r2SCAN meta-GGA predicts that a free-standing wire, 0.45 nm across and running along [001], of Ru2Si (ruthenium silicide) (Pnma, No. 62) (9 atoms/cell, cell formula Ru6Si3) (remark: not checked against measurements; partly reconstructed from the ideal cut; magnetic here, unlike the bulk, perhaps spuriously) has a formation energy per atom relative to the parent bulk crystal at 0 K of 1.907 eV atom⁻¹ and an energy relative to bulk, normalised to the nominal surface area (T = 0 K) of 2.63 J/m^2. optB88-vdW//rev-vdW-DF2 gives CH3CH(CH2)NCHCNCCH2 adsorbed on Ni-terminated δ-Ni2Si(100) (axes b < a < c) (remark: the same calculation in rev-vdW-DF2 missed its lab check) a ΔE_form with CH4, NH3 and H2 gases as the energy reference of 8.28 eV. ωB97M-V//r2SCAN+rVV10 predicts that acetylacetone (enol) adsorbed on Si0.5Ge0.5(100), with OH on each dimer's Si and H on its Ge, on alternate sides of the row (coverage 0.82 per nm², reacted: 1 of its O on 1 Si, 1 of its C on 1 Ge, inserted into a surface bond, and in the surface 1 Ge-Si bond opened) (remark: not checked against measurements; one random arrangement of the alloy; other products may be lower) has an energy change on reactive adsorption of the gas-phase molecule (negative if exothermic) of -1.27 eV. RPBE on r2SCAN geometries gives Ag replacing Ti at the I_2 fault, (0001) plane, in Ti (P63/mmc, No. 194) (remark: not checked against measurements) a segregation energy at the site closest to the fault plane (negative = bound) of -0.249 eV. r2SCAN ΔSCF predicts that the nearest metal to an H on metal at an O vacancy holding one H (charge -1; with two electrons trapped on metals) in a-InGaZnO (In:Ga:Zn = 4:2:3) (remark: not checked against measurements; a learned potential made the glass; some sites may ionize in a larger cell; some sites include a lasting rearrangement of the glass; most sites are probably less stable than at charge +1) has a 1-standard-deviation spread of the Ga 2p XPS chemical shift over the 5 sites at which that atom is gallium of 0.13 eV. r2SCAN meta-GGA gives a Ga atom (bonded to 5 O; 3.96 Å from the defect) at interstitial H (charge +1; as a hydroxyl; nearest metals In at 2.5 Å, Ga at 2.6 Å, Ga at 2.7 Å, Zn at 2.7 Å and In at 3.0 Å) in amorphous form of InGaZnO4 (remark: not checked against measurements; a learned potential made the glass; without the cell's charged background, about 0.2 eV higher per unit of positive charge; with the core hole its sign may differ) an initial-state contribution to the Ga 1s binding energy shift from the average over Ga atoms in the defect-free film of 0.44 eV and a defect-induced initial-state shift in the Ga 1s binding energy of the same atom of 0.03 eV. ωB97M-V/SMD//B3LYP-D4 gives the second transition structure in the reaction where the NH2O⁻ anion cleaves the Si–N bond of Si(NH2)2(OH)–NHSiH3 (a molecular model of silicon nitride) in water (3 further explicit waters, etchant at 1 mol/L, associative path; at this point: H transfer) a Si–N(leaving group) Wiberg bond index of 0.46, an IAO charge on the central Si atom of 1.73 e and an IAO-derived partial atomic charge on the N being displaced of -1.03 e. r2SCAN meta-GGA gives a defect pair of a Zr-on-Hf substitution and a native O interstitial (Zr_{Hf}–O_{i}) in monoclinic HfO2 (P21/c, No. 14) (q = 0, 3-fold coordinated O site, host O–Hf bond lengths 2.04–2.14 Å) an average Bader charge of 2 O atoms 3.5 Å from the defect center (lower-valued of 2 types at that distance) of -1.35 e, a Bader charge of one O atom 3.5 Å from the defect center (higher value of the 2 types at that distance) of -1.27 e, a net atomic charge from Bader analysis for one O atom 3.6 Å from the center of the defect of -1.28 e, a net atomic charge from Bader analysis for one O atom 3.9 Å from the center of the defect of -1.35 e and a net atomic charge from Bader analysis for one O atom 5.1 Å from the center of the defect of -1.35 e.